Within PBE, trigonal CdSb2O6 (space group P-31m) is found to have a magnetic moment of 0.0 μB/atom.
Within r2SCAN, Sr4PtO6 (space group R-3c) is found to have a magnetic moment of 0.0 μB/atom.
monoclinic Sn3F8 (tritin octafluoride) (space group P2_1/c) was studied in rev-vdW-DF2, where its magnetic moment equals 0.0 μB/atom.
Within r2SCAN+D4, trigonal PoO2 (polonium dioxide) (space group P-3m1) is found to have a magnetic moment of 0.0 μB/atom.
orthorhombic Pb3O2(CO3) (space group Cmc2_1) was studied in r2SCAN+rVV10, where its magnetic moment equals 0.0 μB/atom.
Within r2SCAN, LiIrPtAl (space group F-43m) is found to have a magnetic moment of 0.0 μB/atom.
W2SBr2 (space group Cmcm) was studied in r2SCAN+rVV10, where its magnetic moment equals 0.0 μB/atom.
CsLiO (space group P21/c) was studied in r2SCAN+rVV10, where its magnetic moment equals 0.0 μB/atom.